DFT results

Within hybrid DFT (HSE06), the point defect O_i in zincblende gallium antimonide (most stable configuration on the diffusion path) (remark: not checked against measurements) is found to have a relaxation volume in charge state 0 of 15.1 Å3.
Ru(CH2CHCHCH2)* → Ru* + CH2CHCHCH2* on the Ru(10-11) surface was studied in r2SCAN+rVV10//rev-vdW-DF2 (remark: the same calculation in rev-vdW-DF2 missed its lab check), where its transition-state energy relative to the adsorbed reactant equals 0.33 eV.
the reaction NiCp2* → Ni(cyclo[CCHCHCHCH])(Cp)* + H* on Ni(111) was studied in rev-vdW-DF2 (remark: this method puts whole depositions too far uphill), where its reaction energy with each species adsorbed separately equals -1.88 eV.
A Ga atom (bonded to 4 O; 2.88 Å from the defect) at an O vacancy holding one H (charge -1; as H on metal; the missing O was bonded to 1 In and 2 Ga; nearest metals In at 1.5 Å, Ga at 1.7 Å, Ga at 2.7 Å, Ga at 3.5 Å and In at 3.7 Å) in In-Ga-O in the amorphous phase (In:Ga at. ratio 1:1) was studied in HSE06 on r2SCAN geometries (remark: such values missed their lab check; a learned potential made the glass; metals trap two of the electrons, and in HSE06 such forms are almost never as stable as charge +1), where its ⁷¹Ga quadrupole coupling constant (C_Q) equals 32.3 MHz.
gaseous RhBr3 (name: rhodium tribromide) was studied in ωB97M-V//ωB97X-D3(BJ) (remark: a ground state's spin is unsure), where its energy of the relaxed anion relative to the anion at the neutral geometry equals -1.04 eV.
oxygen interstitial defect in amorphous In-Ga-Zn oxide of metal composition In:Ga:Zn = 10:1:1 (where, in charge state 0, a peroxide bond joins an O lying 2.28 and 2.28 Å from two In atoms to an O lying 1.92 Å from Ga and 2.23 and 2.60 Å from two In atoms) was studied in DFT (r2SCAN) (remark: a learned potential made the glass; not checked against measurements, and a related check on crystals missed; a single hole may be bound too weakly; one site in one model; includes a lasting rearrangement of the glass), where its correlation energy U equals -0.38 eV.
Within transition-state theory on r2SCAN+rVV10, the reaction Si-H* + Hf(NEt2)4 → Si-Hf(NEt2)3* + HNEt2 (ligand exchange on a hydrogen-ended surface) on Si(100)-(2×1), with one H on each dimer atom (1.18 nm² cell) (remark: not checked against measurements; a lower path may exist; crowded by its periodic images) is found to have a log10 of the rate coefficient in s⁻¹ for crossing the barrier out of the adsorbed state at 100 °C of 4.0, a log10 of the rate coefficient in s⁻¹ for crossing the barrier out of the adsorbed state at 200 °C of 5.9, a log10 of the rate coefficient in s⁻¹ for crossing the barrier out of the adsorbed state at 300 °C of 7.1 and a log10 of the rate coefficient in s⁻¹ for crossing the barrier out of the adsorbed state at 400 °C of 8.0.
MeCpH adsorbed on Pt(111) (MeCpH: 1-methylcyclopentadiene) was studied in r2SCAN+rVV10//rev-vdW-DF2 (remark: the same calculation in rev-vdW-DF2 missed its lab check on binding energies), where its ΔG_ads (harmonic approximation, 200 °C, 10 Pa) equals -1.41 eV, its ΔG_ads (harmonic approximation, 300 °C, 10 Pa) equals -1.11 eV and its ΔG_ads (harmonic approximation, 400 °C, 10 Pa) equals -0.80 eV.
A Ga atom (bonded to 4 O; 3.37 Å from the defect) at interstitial H (charge -1; as H on metal; nearest metals Ga at 1.6 Å, Zn at 1.7 Å, In at 3.3 Å, Ga at 3.4 Å and In at 3.4 Å) in low-density a-InGaZnO4 (ρ = 5.24 g/cm³) was studied in HSE06 on r2SCAN geometries (remark: such values missed their lab check; a learned potential made the glass; usually not the lowest form at this charge), where its ⁷¹Ga quadrupole coupling constant (C_Q) equals -13.7 MHz.
Within ωB97M-V/SMD//B3LYP-D4 with 12 explicit outer waters, the reaction [Cu(C2H3O2)(H2O)5]⁺ + C2H3O2⁻ ⇌ [Cu(C2H3O2)2(H2O)3] + 2 H2O in aqueous solution (ligand, in any protonation state: acetate) (remark: this method missed its lab check; the method's mean absolute error on like measurements is 1.8 log units) is found to have a log K for binding at 25 °C of 2.3 and a standard free energy of reaction (ΔG°_r, 25 °C) of -13.1 kJ/mol.
Within transition-state theory on rev-vdW-DF2//r2SCAN+rVV10, the reaction O-H* + HfCp(NMe2)3 → O-Hf(C5H5)(NMe2)2* + HNMe2 (HfCp(NMe2)3 = (cyclopentadienyl)tris(dimethylamido)hafnium) at a full inhibitor layer of 2,2,6,6-tetramethyl-3,5-heptanedione (enol) (bound by Hthd + OH* → C11H19O2* + H2O; 1.7 per nm²), less one molecule per cell, on amorphous HfO2 with 6.7 OH/nm² (cell footprint 1.19 nm², gas pressure set to 10 Pa) (remark: not checked against measurements; one patch of a glass that a learned potential made; with estimated vibrations) is found to have a log10 of the net rate per site in s⁻¹ at 150 °C, ignoring competing reactions of 1.7, a log10 of the net rate per site in s⁻¹ at 250 °C, ignoring competing reactions of 0.5 and a log10 of the net rate per site in s⁻¹ at 350 °C, ignoring competing reactions of -0.2.
Within r2SCAN+rVV10, the reaction Si-O + NH3 → Si-NH2 + H-O of one molecule with one Si-O bond in phosphosilicate glass with one P to eight Si (modelled as Si32P4O74) (at one 1.63 Å bond picked for a low transition state and for a low product, with the attacked Si bonded to 4 O, and the leaving O to 1 P and 1 Si at an angle of 155° to the bond, with the molecule beside it, before it reacts) (remark: the glass is a bond-switching model) is found to have a Bader charge on the attacked Si atom of 3.25 e, a Bader charge of the leaving oxygen of -1.58 e, a Bader charge of the molecule-derived N of -1.38 e and a QTAIM charge of the transferred H atom of 0.48 e.
Within RPBE ΔSCF on r2SCAN+rVV10 geometries, an S atom (in OS; bonded to O, and to 2 Cu of the surface) of reacted SOCl2 (split into OS (on Cu) and 2 × Cl (on Cu)) on adsorbate-free Cu(111) (surface coverage 1.14 nm⁻²) (remark: other products may be lower) is found to have a S 2p3/2 BE (vs. EF, one-point calibration to experiment) of 162.29 eV.
GaAs (gallium arsenide) (F-43m) (tensile axis ∥ [110], all other σij = 0) was studied in DFT (r2SCAN), where its true stress at 15% tensile strain equals 11.7 GPa, its true stress at 17.5% tensile strain equals 12.6 GPa, its true stress at 20% tensile strain equals 13.3 GPa, its true stress at 22.5% tensile strain equals 13.6 GPa, its true stress at 25% tensile strain equals 13.6 GPa and its true stress at 27.5% tensile strain equals 13.6 GPa.
the gas-phase reaction BMe3(CO) → BMe3 + CO was studied in PBE0-D3(BJ), where its B-C bond length to the leaving ligand in the reactant equals 1.552 angstrom, its sum of Wiberg-Mayer bond orders to the leaving ligand equals 0.95, its relaxed force constant of the bond that breaks equals 228 N/m, its Q_Bader(L), L = leaving ligand, reactant geometry equals -0.19 e and its vertical bond dissociation energy, electronic energy only equals 113 kJ/mol.
The point defect Li_In in ZB indium phosphide (spin-polarized, total moment 0 μB at charge state 0 and 1 μB at charge state -1) was studied in DD-r2SCAN (remark: one charge would lose its carrier to a band), where its configuration-coordinate difference ΔQ between the q = 0 and q = -1 equilibrium geometries equals 11.97 amu^½ Å and its ΔR_max between charge states 0 and -1 equals 0.98 angstrom.
an interstitial metal atom, Ni, in a-SiN:H with hydrogen concentration of 20 at.% (charge q = 0, average of all cells) was studied in HSE06 on r2SCAN geometries (remark: not checked against measurements; the glass is a bond-switching model), where its energy barrier to migrate 10 Å from the most stable site equals 1.99 eV.
the θ-CuAl2 (101)[010] symmetric tilt grain boundary with Al replacing Cu (4.34 at/nm² of solute) was studied in r2SCAN + Landauer transport (remark: this method missed its lab check on pure metals' clean boundaries; a lower structure of the clean boundary exists; the solute hardly binds there; the solute's site lies off the boundary plane; the solute changed the boundary's structure; may not be converged), where its increase in resistance-area product over the clean boundary equals 0.182 fΩ m², its resistance–area product (RA) equals 0.850 fΩ m², its average reflection probability R equals 45.4 % and its Landauer conductance divided by cross-sectional area equals 0.5335 ×10¹⁵ S/m².
Within r2SCAN+rVV10, the reaction Et* → CH2=CH2* + H* (ligand's decomposition on a metal; following C2H6 → Et* + H) on bare Mo(110) (1.12 nm² cell) is found to have an activation barrier of 0.32 eV and a reverse reaction barrier of 0.37 eV.
Within transition-state theory on HSE06-D3(BJ)//r2SCAN+rVV10, PCl3 adsorbed on amorphous SiO2 with 4.1 OH/nm² (cell footprint 1.45 nm², gas pressure set to 10 Pa) (remark: not checked against measurements; one patch of a glass that a learned potential made; the slab has a lower form) is found to have a log10 of the equilibrium fractional coverage of the molecular (non-dissociated) precursor state at 250 °C, ignoring its reactions of -5.5.
Within r2SCAN+rVV10, a surface Ru atom (bonded to 6 Al and 4 Ru, and to F of the adsorbate; level with the adsorbate-free surface's top heavy atom; one of 2 alike) beside reacted SiF4 (split into F3Si (on Ru) and F (on Al and Ru)) on pristine RuAl(110) (surface coverage 1.00 nm⁻²) (remark: other products may be lower) is found to have a shortest Ru-Al bond distance of 2.50 angstrom, a maximum Ru–Al bond length of 2.76 angstrom, a minimum Ru–Ru bond length of 2.86 angstrom, an upper end of the Ru–Ru bond-length range of 3.05 angstrom and a bond length between surface Ru and adsorbate F of 2.37 angstrom.
Within DFT (r2SCAN), Si on Ga's site next to interstitial F in wurtzite GaN (P63mc) (charge 0, atom: F with 1 Si at 1.79 Å, 2 Ga at 2.02 Å and 5 N at 2.21 to 2.34 Å, part of the defect) is found to have a ground-state partial charge on fluorine from Bader analysis of -0.89 e.
Within r2SCAN + Boltzmann transport with a constant mean free path, beta-SnLi (at the r2SCAN equilibrium geometry) (remark: not checked against measurements) is found to have a transverse orbital magnetoresistance ratio averaged over three axes for field times mean free path of 100 T nm of 4.3 %, a transverse orbital magnetoresistance ratio averaged over three axes for field times mean free path of 1000 T nm of 92 %, a longitudinal orbital MR (three-axis average, field × mean free path = 100 T nm) of 2.5 % and a longitudinal orbital MR (three-axis average, field × mean free path = 1000 T nm) of 34 %.
Within DFT (r2SCAN), (Be, Ge)-codoped w-AlN with Be on 8.33% and Ge on 8.33% of cation sites (σ = 0, monodomain, single SQS configuration, Al40Be4Ge4N48) (remark: not checked against measurements) is found to have a piezoelectric stress coefficient e33 of 1.34 C/m2, a piezoelectric stress coefficient e31 of -0.52 C/m2, a piezoelectric stress coefficient e15 of -0.25 C/m2 and an e31,f of -0.88 C/m2.